* reaction BHI₂(g) + e⁻ → BHI(g) + I⁻(g): B2GP-PLYP-D3(BJ)//ωB97X-D3(BJ) (remark: not checked against measurements) thermodynamic threshold energy at 0 K 0.58 eV
* the gas-phase dissociative electron attachment e⁻ + [LiH]2 → LiH⁻ + LiH: ωB97M-V//ωB97X-D3(BJ) (remark: not checked against measurements) thermodynamic threshold energy at 0 K 1.76 eV
* gas-phase dissociative ionization e⁻ + SiMe(NH2) → SiMe + NH2⁺ + 2 e⁻: B2GP-PLYP-D3(BJ)//ωB97X-D3(BJ) (remark: not checked against measurements) thermodynamic threshold energy at 0 K 15.55 eV
* the gas-phase dissociative electron attachment e⁻ + SbEt3 → SbEt2 + C2H5⁻: r²SCAN-D4//ωB97X-D3(BJ) (remark: not checked against measurements) thermodynamic threshold energy at 0 K 2.56 eV
* gas-phase dissociative ionization e⁻ + SnCl4(PMe3) → SnCl4 + PMe3⁺ + 2 e⁻: PBE0-D3(BJ)//ωB97X-D3(BJ) (remark: not checked against measurements) thermodynamic threshold energy at 0 K 8.59 eV
* gas-phase ion-pair formation e⁻ + AlCl(OSiMe3) → Al(OSiMe3)⁺ + Cl⁻ + e⁻: ωB97M-V//ωB97X-D3(BJ) (remark: not checked against measurements) thermodynamic threshold energy at 0 K 7.89 eV
* reaction PtH₂(g) + e⁻ → PtH(g) + H⁻(g): r²SCAN-D4//ωB97X-D3(BJ) (remark: not checked against measurements; includes a large, rough spin-orbit shift) thermodynamic threshold energy at 0 K 2.52 eV
* electron-impact cracking of RuOI₂ gas to RuI₂⁺ + O + 2e⁻: CCSD(T)//ωB97X-D3(BJ) (remark: not checked against measurements; some of this molecule's thresholds have a large triples correction; a ground state's spin is unsure) thermodynamic threshold energy at 0 K 13.39 eV
* gas-phase dissociative electron attachment e⁻ + ZnHEt → ZnH + C2H5⁻: r²SCAN-D4//ωB97X-D3(BJ) (remark: not checked against measurements) thermodynamic threshold energy at 0 K 3.05 eV
* gas-phase dissociative ionization e⁻ + AlMe2(NEtMe) → AlMe(NEtMe)⁺ + CH3 + 2 e⁻: r²SCAN-D4//ωB97X-D3(BJ) (remark: not checked against measurements) thermodynamic threshold energy at 0 K 9.24 eV
* gas-phase dissociative ionization e⁻ + GaH2(NMe2) → GaH2 + NMe2⁺ + 2 e⁻: CCSD(T)//ωB97X-D3(BJ) (remark: not checked against measurements; a ground state's spin is unsure; the ion is taken intact, though it has a lower isomer) thermodynamic threshold energy at 0 K 12.51 eV
* the gas-phase dissociative ionization e⁻ + Mg(NHMe)2 → Mg(NHMe) + NHMe⁺ (rearranged) + 2 e⁻: B2GP-PLYP-D3(BJ)//ωB97X-D3(BJ) (remark: not checked against measurements) thermodynamic threshold energy at 0 K 9.09 eV